Simulation summary

monoclinic Cr₂MnZnF₈(100) (space group C2/m, No. 12), film 6.8 angstroms in thickness
functional: GGA-PBEsol
remark: not the ground state
largest spin moment on one atom: 4.214 μB

Cu4CrFeSi2Se8 (space group Amm2)
functional: r²SCAN
remark: doubtful
largest spin moment on one atom: 3.801 μB

Mg6MnO8 (space group Fm-3m)
functional: LDA+U
largest spin moment on one atom: 2.617 μB

monoclinic MgV₂Cl₆ (space group C2/m, No. 12)
functional: LDA
remark: not the ground state
largest spin moment on one atom: 3.091 μB